Simulation summary

Q: What does PET-OMat-S (machine-learned potential) give for RbAlGeBr₆ [P312]?
A: The C44 is 5.04 GPa, the Poisson's ratio (Voigt–Reuss–Hill average) is 0.329, the longitudinal acoustic velocity (polycrystalline average) is 2.479 km s⁻¹, the shear sound speed (polycrystalline) is 1.253 km s⁻¹ and the elastic Debye temperature θD is 126.1 K.